Q: What does DFT (r2SCAN) give for Mg5Zn2 (Ibam, #72)?
A: The heat of formation is -0.05 eV atom⁻¹.

Task: estimate the r²SCAN+rVV10 result for Hg7PtIn32Se24 (P1, #1).
Answer: heat of formation -0.42 eV atom⁻¹

Task: estimate the DFT (r2SCAN) result for Ga7BN8 (Cm, #8).
Answer: mass per unit volume 5.98 g/cm³, E_compound − E_competing phases 136 meV/atom and cohesion energy 4.63 eV atom⁻¹

Q: What does DFT (r2SCAN) give for CaLaGe2 (Amm2, #38)?
A: The modulus of elasticity in shear is 40 GPa and the Young's modulus (Y) is 97 GPa.